Simulation summary

compound	space group	system	method	remark	result
Ti2Ni2In intermetallic	No. 136	relaxed using the r2SCAN functional	r2SCAN with spin–orbit coupling	-	mean Fermi velocity 2.99 ×10⁵ m/s
amorphous indium zinc oxide with an atomic In:Zn ratio of 2:1	-	O atom (neighbours In at 2.01 Å (which has 4 O), In at 2.07 Å (6 O), In at 2.14 Å (5 O)), undefected host, quenched structure no. 2	LAK ΔSCF on r2SCAN geometries	not checked against measurements; a learned potential made the glass	core-level O 1s binding-energy shift (relative to its element's mean in the defect-free film) -0.01 eV
the reaction NO* → N* + O* on Rh(111)	-	-	rev-vdW-DF2	-	N-O distance in the transition state (breaking bond) 1.74 Å; magnitude of the transition state's imaginary frequency (rigid slab) 484 cm-1; net Bader charge on the adsorbate in the transition state -0.96 e; zero-point correction to the forward barrier -0.06 eV
gas-phase reaction between MoCl4 and CH3 yielding MoCl3 and CH3Cl by abstraction	-	-	PBE0-D3(BJ)//ωB97X-D3(BJ)	the same calculation in ωB97M-V missed its lab check on activation energies	activation enthalpy at 298 K (from separated reactants, quartet path) 23.6 kJ/mol
one Cl atom replacing one O atom in amorphous In-Ga-Zn oxide (In:Ga:Zn atomic ratio 2:2:1)	-	O site with original O–In bond lengths of 2.21, 2.23, 2.29 and 2.44 Å, EF at the CBM, referenced to ½Cl2 and ½O2	hybrid DFT (HSE06)	a learned potential made the glass; not checked against measurements; one site in one model	formation energy (charge +1) 1.16 eV; formation energy (charge -1) 2.43 eV
aqueous half-reaction [MoO(OH)2(H2O)3]⁺ + e⁻ ⇌ [Mo(OH)4(H2O)2]	-	-	PBE0-D3(BJ)/SMD//B3LYP-D4 with 12 explicit outer waters	the method's mean absolute error on like measurements is 0.19 V	standard reduction potential vs SHE -0.38 V
the gas-phase dissociative ionization e⁻ + Cu(OtBu) → Cu⁺ + OtBu + 2 e⁻	-	-	r2SCAN-D4//ωB97X-D3(BJ)	not checked against measurements	thermochemical threshold energy at 0 K 10.93 eV
beta-trisilicon tetranitride	No. 176	Fe at an interstitial site, charge +2, spin 2, about Ci symmetry, nucleus: Si with 4 N at 1.70 to 1.77 Å, 2.83 Å from the atom with the most spin, mean of 2 alike, the lower in isotropic coupling's size of 2 such	hybrid DFT (HSE06)	the isotropic part lacks core polarization	isotropic ²⁹Si hyperfine coupling a 0.18 MHz; axial ²⁹Si hyperfine coupling b (A∥ = a + 2b) -0.64 MHz
amorphous InGaZnO_x (In/Ga/Zn molar ratio 3/2/1)	-	O atom (bonded to 2 Ga and 2 Zn; 3.59 Å from the defect) at an O vacancy holding one H (charge -1; as H on metal; the missing O was bonded to 2 In and 2 Ga; nearest metals In at 2.0 Å, In at 2.3 Å, Ga at 2.3 Å, Ga at 2.3 Å and In at 2.9 Å)	HSE06 on r2SCAN geometries	such values missed their lab check; a learned potential made the glass; it may ionize in a larger cell; metals trap two of the electrons, and in HSE06 such forms are almost never as stable as charge +1	quadrupole coupling C_Q of ¹⁷O 2.31 MHz
pristine Mo(110)	-	reaction [C6H5N]H* + MoCl5 → [C6H5N]MoCl4* + HCl at a full inhibitor layer of aniline (bound by aniline → C6H6N* + ½ H2; 2.6 per nm²), 1.54 nm² surface unit cell	rev-vdW-DF2//r2SCAN+rVV10	not checked against measurements; the adsorbed precursor is ionized, so this holds only at about one per cell	activation barrier (from the adsorbed state) 1.50 eV
gas-phase reaction H2O → OH + H	-	-	a collision-limit estimate on r2SCAN-D4//PBE0-D3(BJ) with Lindemann falloff	not checked against measurements	log10 of an upper bound on the rate constant in s⁻¹ (300 °C, in 100 Pa of N2) -34.9
amorphous In-Ga-Zn oxide (In:Ga:Zn = 1:3:6)	-	Zn atom (bonded to 5 O at 1.91 to 2.34 Å), defect-free, quenched sample 4	r2SCAN with semicore states	such values missed their lab check; a learned potential made the glass	quadrupole coupling C_Q of ⁶⁷Zn -27.7 MHz
magnesium monoxide (MgO)	No. 225	Rh-on-Mg substitution, 1×10²⁰ cm⁻³ of defects in the +1 charge state, neglecting phonon-carrier scattering	r2SCAN + T-matrix and Boltzmann transport	this method missed its lab check on dopants that give free carriers	lattice thermal conductivity at 300 K (with only the defect's mass change) 44.1 W/(m K)
the transition state of the gas-phase protolysis Rh(cod)Cp + HI → Rh(cod)I + CpH	-	singlet path; cod: 1,5-cyclooctadiene	ωB97X-D3(BJ)	-	magnitude of the imaginary frequency 963 cm-1; total Hirshfeld charge on the first reactant's atoms 0.42 e
2H-moly disulfide	No. 194	H at an interstitial site, 2H polytype, at the measured lattice, charge 0, Cs symmetry, local vibrational mode: the 2nd highest of 3, a bend or wag of H across its bond to S	DFT (r2SCAN)	-	harmonic wavenumber 631 cm-1; harmonic wavenumber (³⁴S in place of ³²S at an S 1.40 Å from the defect's H) 630 cm-1
polar orthorhombic (Pca21) ZrO2 with Y on 6.25% of the cation sites and compensating vacancies on 1.56% of the O sites	-	(001) film at -1% biaxial strain, one quasi-random Zr30Y2O63 cell, uniform polarization reversal through the tetragonal structure	r2SCAN+rVV10	-	mean travel of the anions relative to the cations 0.541 Å; effective charge of an anion over its travel -2.01 e
the gas-phase dissociative electron attachment e⁻ + GeMe2F → GeMe2⁻ + F	-	-	r2SCAN-D4//ωB97X-D3(BJ)	not checked against measurements	thermochemical threshold energy at 0 K 3.86 eV
interstitial H in amorphous Ga-Zn oxide (Ga:Zn = 1:5)	-	150-atom sample no. 1	DD-PBE0 + transition-state theory with r2SCAN prefactors	a learned potential made the glass; the activation energy is too high, to judge by measurements	log10 of the defect's diffusivity in cm²/s (charge +1, at 100 °C) -20.0; log10 of the defect's diffusivity in cm²/s (charge +1, at 200 °C) -15.9; log10 of the defect's diffusivity in cm²/s (charge +1, at 300 °C) -13.3; log10 of the defect's diffusivity in cm²/s (charge +1, at 400 °C) -11.4
amorphous SiO2 slab with an areal density of 4.1 OH per nm²	-	etch step (*O)Si(OH)3 + H2O(g) → *OH + Si(OH)4(g) (H2O breaking the last Si-O back bond, with a neighbouring group of the surface as the proton's relay; once the site has reacted with 1 H2O), Si site with initial Si–O bond lengths of 1.61, 1.62, 1.63 and 1.64 Å, cell area 1.45 nm²	transition-state theory on rev-vdW-DF2//r2SCAN+rVV10	r2SCAN+rVV10 missed its lab check on barriers; one patch of a glass that a learned potential made; one site of one small amorphous model; the products lie above the transition state; the surface is metastable, as it has a lower form	log10 of the rate of crossing the barrier in s⁻¹ (from the gas at 1 Torr, per free site, 25 °C) -7.9; log10 of the rate of crossing the barrier in s⁻¹ (from the gas at 1 Torr, per free site, 250 °C) -4.1; log10 of the rate of crossing the barrier in s⁻¹ (from the gas at 1 Torr, per free site, 600 °C) -2.0; log10 of the rate constant of crossing the barrier in s⁻¹ (from the adsorbed state, 25 °C) -6.0; log10 of the rate constant of crossing the barrier in s⁻¹ (from the adsorbed state, 250 °C) 1.6; log10 of the rate constant of crossing the barrier in s⁻¹ (from the adsorbed state, 600 °C) 5.5
zirconium(II) bromide (ZrBr2)	No. 148	-	RPBE//rev-vdW-DF2	not checked against measurements; has imaginary modes; open d shells are described poorly without a U	harmonic free energy of formation at 200 °C (from solid Zr and Br2 gas at 1 bar) -0.923 eV/atom; harmonic free energy of formation at 300 °C (from solid Zr and Br2 gas at 1 bar) -0.870 eV/atom; harmonic free energy of formation at 400 °C (from solid Zr and Br2 gas at 1 bar) -0.818 eV/atom
dissociation of Ru(OAc)2⁺ into Ru(OAc)⁺ and OAc in the gas phase	-	-	ωB97M-V//ωB97X-D3(BJ)	not checked against measurements	dissociation energy at 0 K 3.96 eV
Hf(NMe2)4 adsorbed on amorphous HfO2 with 6.7 OH per nm²	-	intact molecule, surface coverage 0.84 nm^-2	r2SCAN+rVV10	one small patch, and a learned potential made the glass; at best metastable, as a reacted form is lower in r2SCAN+rVV10; a bond of the surface opens	net Bader charge on the adsorbate 0.07 e; vacuum level shift on adsorption -0.16 eV
cubic boron monoarsenide	-	Ta at an interstitial site, charge state +1, free-carrier scattering neglected	HSE06 (partly with r2SCAN force constants) + T-matrix and Boltzmann transport	the same calculation in r2SCAN missed its lab check on dopants that give free carriers; from a small supercell, whose images affect the defect strongly	lattice thermal conductivity at 300 K (1e17 defects/cm³) 1530 W/(m K); lattice thermal conductivity at 300 K (1e18 defects/cm³) 1020 W/(m K); lattice thermal conductivity at 300 K (1e19 defects/cm³) 290 W/(m K); lattice thermal conductivity at 300 K (1e20 defects/cm³) 66.1 W/(m K)
Mo(CO)6 on Ir(111) precovered with 0.25 ML O in fcc sites, (2×2) cell	-	intact molecule, surface coverage 0.98 nm^-2	rev-vdW-DF2	partly dissociated, with a bond stretched by over 18%; at best metastable, as a reacted form is lower in r2SCAN+rVV10; a bond of the surface opens	shortest bond from adsorbate C to surface Ir 1.81 Å
t-ZrO2:Cd (P42/nmc) with 9.38% Cd on the cation sublattice and 4.69% charge-compensating V_O on the O sublattice	-	zero stress, one Zr29Cd3O61 special quasirandom structure (SQS)	DFT (PBEsol)	not checked against measurements; the tetragonal cell is distorted, and is tetragonal only on average	mean optical permittivity 5.48
the gas-phase ligand exchange RhCl(PF3)2 + Si2H6 → RhH(PF3)2 + SiH3SiH2Cl	-	-	ωB97M-V//ωB97X-D3(BJ)	not checked against measurements; the saddle lies below the separated products	activation enthalpy at 298 K (from separated reactants, singlet path) -61.7 kJ/mol
the gas-phase reaction AlH2(vinyl) → AlH2 + vinyl	-	-	PBE0-D3(BJ)	-	Al-C distance to the leaving ligand in the reactant 1.937 Å; total Wiberg-Mayer bond order to the leaving ligand 0.86; relaxed force constant of the bond that breaks 251 N/m; Bader charge on the leaving ligand in the reactant -0.76 e; electronic dissociation energy to unrelaxed fragments 404 kJ/mol
H3PO4-promoted hydrolytic cleavage of the Si–O bond of Si(NHSiH3)(OSiH3)(OH)-OSiH3 (a cluster representing silicon oxynitride) in water	-	plus 3 explicit H2O, etchant conc. 1 M, proceeding associatively	PBE0-D3(BJ)/SMD//B3LYP-D4	this method missed its lab check	Gibbs energy of the reactant complex relative to the separated reactants (25 °C) 26.3 kJ/mol; Gibbs energy of the first transition state relative to the separated reactants (Si-O forms, 25 °C) 62.7 kJ/mol; Gibbs energy of the first intermediate relative to the separated reactants (adduct, 25 °C) 50.2 kJ/mol; Gibbs energy of the second transition state relative to the separated reactants (2 H transfers, 25 °C) 47.3 kJ/mol; Gibbs energy of the second intermediate relative to the separated reactants (adduct, 25 °C) 32.8 kJ/mol; Gibbs energy of the third transition state relative to the separated reactants (2 H transfers, 25 °C) 74.8 kJ/mol
HfF4(100) with one added HfF4 unit	-	ligand transfer F* + AlCl(CH3)2 → CH3* + AlFCl(CH3), which hands CH3 to the added Hf atom (originally bonded to 6 F), 1.52 nm² cell	transition-state theory on HSE06-D3(BJ)//r2SCAN+rVV10	r2SCAN+rVV10 missed its lab check on barriers; a higher saddle may lie on the way; the barrier may be largely the molecule's release from another site; the products lie above the transition state	log10 of the rate constant of crossing the barrier in s⁻¹ (from the adsorbed state, 150 °C) -0.8; log10 of the rate constant of crossing the barrier in s⁻¹ (from the adsorbed state, 250 °C) 1.5; log10 of the rate constant of crossing the barrier in s⁻¹ (from the adsorbed state, 350 °C) 3.1
gas-phase ligand exchange Al(CH3CH(CH3)O)(CH3)2 + AlH3 → AlH(CH3)2 + AlH2(CH3CH(CH3)O)	-	-	ωB97X-D3(BJ)	-	reaction entropy at 298 K and 1 bar 15.8 J/(mol K); zero-point contribution to the reaction enthalpy 2.3 kJ/mol
F at the coincidence interface of Rh(111) with N-terminated WC-type TaN(0001)	-	one solute atom per 1.00 nm², matched at 16:13 surface cells, rotated by 13.9°, TaN strained by 1.5% and 1.5%	DFT (r2SCAN)	not checked against measurements; an idealized interface, with no sites tried inside the TaN	segregation energy from a substitutional site in bulk Rh (negative if bound) (most stable site) -1.80 eV
clean In2O3(111) surface of the bixbyite phase	-	reaction In* + 3 HCl(g) + 2 NH3(g) → In vacancy holding 3 H + InCl3(NH3)2(g) at a top In atom (originally bonded to 5 O), surface unit cell of 1.78 nm²	RPBE//r2SCAN+rVV10	not checked against measurements	overall reaction energy per atom removed -3.10 eV